First-principles data

H-covered Al(110) at a coverage of 8.9 H atoms/nm², starting from the clean surface, cell area 0.90 nm² by rev-vdW-DF2//r²SCAN+rVV10 (remark: a rebuilt layer, which a real surface needn't reach; r2SCAN+rVV10 missed its lab check on level shifts) => φ 4.78 eV, change in work function from the unmodified surface 0.52 eV
a single Ag adatom on Ag(111) under 3% of biaxial compression by transition-state theory on r²SCAN+rVV10 (remark: not checked against measurements; only a scale, as the barrier is under 3 kT) => single-path hopping rate in the most favorable direction at 25 °C 2.4e+11 s⁻¹, single-path hopping rate in the most favorable direction at 100 °C 3.3e+11 s⁻¹, single-path hopping rate in the most favorable direction at 250 °C 4.8e+11 s⁻¹, single-path hopping rate in the most favorable direction at 400 °C 6e+11 s⁻¹